Relaxed structures from a DFT study of the reaction OH* + EtOH → OEt* + H2O (surface group's replacement) on α-cristobalite SiO2(101) with 4.9 single silanols per nm²

They can include metastable forms, forms that only their symmetry keeps from distorting, and reference structures, such as a clean host or a free molecule. Many lattices were held, and may come from another functional. Learned potentials proposed many of the starting structures, and made any amorphous part.

A slab (2 C, 20 H, 64 O and 32 Si atoms), relaxed in r2SCAN+rVV10 with the first 40 atoms held:
118
Lattice="12.8567 0 0 -2.0524 12.6918 0 0 0 25" pbc="T T F"
H 7.08 2.814 6
H 3.353 5.987 6
H -0.375 9.16 6
H 8.755 12.333 6
H 1.73 0.184 6.474
H 10.859 3.357 6.474
H 7.132 6.53 6.474
H 3.405 9.703 6.474
O 5.86 1.102 7.332
O 2.133 4.275 7.332
O 11.262 7.448 7.332
O 7.535 10.621 7.332
Si 6.589 2.542 7.355
Si 2.862 5.715 7.355
Si -0.866 8.888 7.355
Si 8.264 12.061 7.355
Si 2.254 0.295 7.843
O 9.267 0.518 7.774
Si 11.383 3.467 7.843
O 5.539 3.691 7.774
Si 7.656 6.64 7.843
O 1.812 6.864 7.774
Si 3.929 9.813 7.843
O 10.941 10.037 7.774
O 0 2.816 7.898
O 9.129 5.989 7.898
O 5.402 9.162 7.898
O 1.675 12.335 7.898
Si 5.232 0.017 8.345
O 2.383 1.84 8.29
Si 1.505 3.19 8.345
O 11.512 5.013 8.29
Si 10.634 6.363 8.345
O 7.785 8.186 8.29
Si 6.907 9.536 8.345
O 4.058 11.358 8.29
O 7.806 2.577 8.414
O 4.078 5.75 8.414
O 0.351 8.923 8.414
O 9.481 12.096 8.414
Si 10.775 11.237 8.848
Si 9.108 1.72 8.853
O 10.409 2.677 8.864
Si 5.379 4.893 8.855
O 6.682 5.847 8.865
Si 1.65 8.066 8.855
O 2.954 9.02 8.867
O -0.773 12.187 8.868
O 5.267 0.628 9.838
O 1.532 3.827 9.827
O 10.667 7.009 9.82
O 6.926 10.178 9.823
O 10.525 10.658 10.335
O 8.93 1.154 10.354
O 5.186 4.33 10.359
O 1.447 7.512 10.361
O 0.106 2.13 11.234
O 9.198 5.332 11.206
O 5.465 8.512 11.232
Si 4.613 0.393 11.291
Si 0.869 3.56 11.268
Si 9.984 6.748 11.252
Si 6.254 9.93 11.265
O 1.738 11.686 11.278
O 3.605 1.619 11.597
O -0.164 4.756 11.607
O 8.961 7.949 11.586
O 5.242 11.138 11.608
Si 9.4 1.369 11.891
Si 5.657 4.54 11.897
Si 1.91 7.702 11.903
Si 11.031 10.834 11.859
O -0.358 10.183 12.015
O 10.873 0.759 12.143
O 7.133 3.936 12.139
O 3.388 7.102 12.132
O 9.517 2.937 12.27
O 5.764 6.105 12.287
O 2.003 9.258 12.338
O -1.679 12.391 12.265
O 5.759 0.394 12.429
Si 12.429 1.099 12.376
O 2.027 3.586 12.399
Si 8.681 4.312 12.364
O 11.139 6.755 12.385
Si 4.932 7.487 12.376
O 7.419 9.934 12.388
Si 1.155 10.636 12.361
Si 3.357 2.73 12.749
Si -0.401 5.886 12.745
Si 8.728 9.058 12.746
O 8.342 0.599 12.83
O 4.611 3.747 12.845
O 0.868 6.886 12.838
O 10.004 10.053 12.839
Si 5.054 12.248 12.784
O -0.176 1.781 13.837
O 8.912 5.035 13.811
O 5.124 8.197 13.833
O 1.276 11.383 13.799
H 0.74 1.751 14.151
O 3.017 1.983 14.159
H 9.815 4.981 14.159
O -0.759 5.171 14.165
H 8.67 7.394 14.242
H 6.029 8.214 14.177
O 8.392 8.315 14.155
H 4.783 10.58 14.236
O 4.923 11.534 14.228
H 3.409 1.108 14.277
H -0.388 4.296 14.326
H 0.716 9.661 14.842
C 0.911 10.724 15.03
H -1.167 11.314 14.982
C -0.298 11.391 15.641
H 1.78 10.79 15.692
H -0.102 12.449 15.834
H -0.55 10.916 16.592

A slab (2 C, 20 H, 64 O and 32 Si atoms), relaxed in r2SCAN+rVV10 with the first 40 atoms held:
118
Lattice="12.8567 0 0 -2.0524 12.6918 0 0 0 25" pbc="T T F"
H 7.08 2.814 6
H 3.353 5.987 6
H -0.375 9.16 6
H 8.755 12.333 6
H 1.73 0.184 6.474
H 10.859 3.357 6.474
H 7.132 6.53 6.474
H 3.405 9.703 6.474
O 5.86 1.102 7.332
O 2.133 4.275 7.332
O 11.262 7.448 7.332
O 7.535 10.621 7.332
Si 6.589 2.542 7.355
Si 2.862 5.715 7.355
Si -0.866 8.888 7.355
Si 8.264 12.061 7.355
Si 2.254 0.294 7.843
O 9.266 0.518 7.774
Si 11.383 3.467 7.843
O 5.539 3.691 7.774
Si 7.656 6.64 7.843
O 1.812 6.864 7.774
Si 3.929 9.813 7.843
O 10.942 10.037 7.774
O 0 2.816 7.898
O 9.129 5.989 7.898
O 5.402 9.162 7.898
O 1.675 12.335 7.898
Si 5.232 0.017 8.345
O 2.383 1.84 8.29
Si 1.505 3.19 8.345
O 11.512 5.013 8.29
Si 10.634 6.363 8.345
O 7.785 8.186 8.29
Si 6.907 9.536 8.345
O 4.058 11.358 8.29
O 7.806 2.577 8.414
O 4.078 5.75 8.414
O 0.351 8.923 8.414
O 9.48 12.096 8.414
Si 9.108 1.72 8.854
O 10.409 2.676 8.865
Si 5.379 4.893 8.855
O 6.682 5.848 8.866
Si 1.651 8.067 8.855
O 2.955 9.021 8.868
Si 10.775 11.238 8.85
O -0.773 12.187 8.869
O 5.266 0.629 9.838
O 1.532 3.826 9.827
O 10.667 7.01 9.82
O 6.925 10.179 9.823
O 10.526 10.661 10.338
O 8.93 1.152 10.356
O 5.186 4.334 10.361
O 1.451 7.507 10.359
O 0.1 2.133 11.238
O 9.196 5.332 11.206
O 5.459 8.514 11.227
Si 4.605 0.397 11.289
Si 0.865 3.563 11.268
Si 9.981 6.749 11.251
Si 6.25 9.931 11.262
O 1.72 11.696 11.27
O 3.604 1.629 11.596
O -0.165 4.762 11.603
O 8.956 7.949 11.582
O 5.236 11.138 11.605
Si 9.396 1.368 11.894
Si 5.655 4.546 11.899
Si 1.91 7.704 11.901
Si 11.028 10.836 11.865
O -0.361 10.187 12.021
O 7.13 3.941 12.145
O 3.387 7.106 12.142
O 10.869 0.76 12.153
O 9.51 2.936 12.272
O 5.763 6.111 12.29
O 2.007 9.264 12.322
O -1.683 12.394 12.27
O 5.752 0.395 12.428
Si 12.425 1.102 12.381
O 2.023 3.592 12.399
Si 8.68 4.314 12.367
O 11.135 6.757 12.385
Si 4.932 7.492 12.378
O 7.412 9.935 12.387
Si 1.155 10.638 12.355
Si 3.353 2.738 12.75
Si -0.403 5.891 12.743
Si 8.722 9.058 12.743
O 8.336 0.595 12.83
O 4.608 3.755 12.847
O 0.865 6.893 12.836
O 9.999 10.051 12.838
Si 5.045 12.247 12.78
O -0.177 1.787 13.84
O 8.914 5.037 13.813
O 5.134 8.21 13.83
O 1.299 11.376 13.795
H 0.741 1.765 14.149
O 8.377 8.313 14.149
O 3.013 1.995 14.16
H 9.819 4.987 14.156
O -0.759 5.175 14.163
H 8.669 7.397 14.244
H 6.04 8.208 14.175
H 4.846 10.564 14.228
O 4.893 11.528 14.222
H 3.41 1.124 14.296
H -0.388 4.299 14.324
H 1.867 9.803 15.02
C 1.202 10.675 15.049
H 0.173 10.317 15.18
H 2.615 11.986 15.99
C 1.6 11.615 16.158
H 0.911 12.464 16.216
H 1.575 11.097 17.12

A slab (2 C, 20 H, 64 O and 32 Si atoms), relaxed in r2SCAN+rVV10 with the first 40 atoms held:
118
Lattice="12.8567 0 0 -2.0524 12.6918 0 0 0 25" pbc="T T F"
H 7.08 2.814 6
H 3.353 5.987 6
H -0.375 9.16 6
H 8.755 12.333 6
H 1.73 0.184 6.474
H 10.859 3.357 6.474
H 7.132 6.53 6.474
H 3.405 9.703 6.474
O 5.86 1.102 7.332
O 2.133 4.275 7.332
O 11.262 7.448 7.332
O 7.535 10.621 7.332
Si 6.589 2.542 7.355
Si 2.862 5.715 7.355
Si -0.866 8.888 7.355
Si 8.264 12.061 7.355
Si 2.254 0.295 7.843
O 9.267 0.518 7.774
Si 11.383 3.467 7.843
O 5.539 3.691 7.774
Si 7.656 6.64 7.843
O 1.812 6.864 7.774
Si 3.929 9.813 7.843
O 10.941 10.037 7.774
O 0 2.816 7.898
O 9.129 5.989 7.898
O 5.402 9.162 7.898
O 1.675 12.335 7.898
Si 5.232 0.017 8.345
O 2.383 1.84 8.29
Si 1.505 3.19 8.345
O 11.512 5.013 8.29
Si 10.634 6.363 8.345
O 7.785 8.186 8.29
Si 6.907 9.536 8.345
O 4.058 11.358 8.29
O 7.806 2.577 8.414
O 4.078 5.75 8.414
O 0.351 8.923 8.414
O 9.481 12.096 8.414
Si 9.107 1.722 8.849
O 10.409 2.677 8.865
Si 5.378 4.891 8.853
O 6.68 5.848 8.865
Si 1.65 8.065 8.853
O 2.954 9.019 8.867
Si 10.781 11.238 8.854
O -0.773 12.194 8.866
O 5.259 0.662 9.82
O 1.534 3.836 9.821
O 10.661 7.012 9.819
O 6.889 10.163 9.836
O 5.19 4.299 10.346
O 1.438 7.488 10.348
O 8.928 1.152 10.351
O 10.59 10.673 10.357
O 0.079 2.165 11.224
O 9.162 5.375 11.216
O 1.759 11.672 11.227
Si 4.584 0.406 11.257
Si 0.859 3.586 11.259
Si 9.973 6.777 11.253
O 5.464 8.529 11.326
Si 6.25 9.944 11.303
O 3.548 1.603 11.583
O -0.167 4.788 11.588
O 8.973 7.997 11.584
O 5.242 11.162 11.653
Si 9.406 1.4 11.878
Si 5.657 4.515 11.884
Si 1.92 7.681 11.883
Si 11.068 10.882 11.893
O 7.133 3.912 12.143
O 3.384 7.048 12.103
O -0.315 10.274 12.133
O 10.866 0.773 12.15
O 9.537 2.969 12.233
O 5.767 6.079 12.248
O 2.049 9.246 12.267
O -1.671 12.448 12.275
O 5.74 0.444 12.386
Si 12.417 1.141 12.376
O 2.016 3.602 12.392
Si 8.674 4.329 12.361
O 11.128 6.771 12.387
Si 4.917 7.446 12.412
O 7.439 9.982 12.398
Si 1.236 10.635 12.366
Si 3.333 2.725 12.734
Si -0.407 5.906 12.739
O 8.336 0.654 12.834
O 4.61 3.713 12.827
O 0.861 6.904 12.832
Si 8.749 9.102 12.752
O 10.022 10.098 12.845
Si 5.037 12.317 12.768
O -0.204 1.845 13.831
O 8.906 5.018 13.822
O 1.478 11.333 13.825
O 5.037 8.032 13.914
O 2.99 1.986 14.148
H 9.82 4.993 14.146
O -0.764 5.17 14.149
H 0.706 1.806 14.162
H 5.913 8.282 14.231
O 8.429 8.366 14.165
H 2.369 11.212 14.184
O 4.816 11.623 14.215
H 3.329 1.088 14.259
H -0.412 4.282 14.285
H 8.691 7.442 14.256
H 6.206 1.451 15.06
H 6.158 12.659 15.406
C 5.141 12.257 15.465
C 6.203 0.655 15.811
H 5.189 0.251 15.886
H 5.132 11.464 16.216
H 6.457 1.101 16.776
